DFT results

4H-silicon carbide, Pd atom occupying a C lattice site (Pd_C), 4H polytype, hexagonal (h) C site, charge +2, no free-carrier scattering, 1e20 defects/cm³, averaged over directions; HSE06 (partly with r²SCAN force constants) + T-matrix and Boltzmann transport (remark: the same calculation in r2SCAN missed its lab check on dopants that give free carriers; the defect's scattering is probably a little low; from a small supercell, whose images affect the defect strongly); lattice thermal conductivity κ_L at 200 K: 212 W/mK; lattice thermal conductivity κ_L at 400 K: 137 W/mK; lattice thermal conductivity κ_L at 600 K: 100 W/mK